First-principles data

Within r2SCAN with HSE06 band edges, Y-site Mn in Y₂(CN₂)₃ (R-3c) is found to have a (0/−) acceptor level above the valence band of 2.02 eV and a (0/−) acceptor level below the conduction band of 3.21 eV.
Within r²SCAN, F diffusing interstitially in α-quartz GeO₂ (P3₁21) (q=-1) is found to have a migration energy barrier along the [0 0 1] direction of 0.22 eV and an upper bound on the 3D migration barrier of 0.41 eV.
Within HSE, the Zn₂Sn₂As₃P (100) surface (C2) (half a plane of As termination above ZnSn, from the bulk band edges) is found to have a valence band maximum below the vacuum level of 5.27 eV.
Within r²SCAN, a dilute Cu solute in V3Au2 (I4/mmm) (remark: it replaces Au) is found to have a solution enthalpy at the solid solubility limit of 0.22 eV and a solute relaxation volume of -5.5 Å³ per solute atom.
GaSe2 (Pm) was studied in HSE, where its calculated E_g (monolayer) equals 1.21 eV.
Within r2SCAN+rVV10, the Hf₃Te₂ (001) surface (I4/mmm) (Te termination above Hf) is found to have an outward relaxation of surface Te atoms relative to the slab center of 0.00 Å.
The (110) surface of TiNbFe4 (F-43m) (ending in TiNbFe2 over 2 Fe) was studied in r²SCAN, where its electron work function equals 4.12 eV.
A Li-on-Ti antisite in Cs₃LiTi₇O₁₆ (P1) (1a site at x = 0.2, y = 0.1, z = 0.62, growth conditions giving the lowest defect formation energy) was studied in r2SCAN with HSE06 band edges, where its formation energy with the Fermi level at midgap equals 1.33 eV.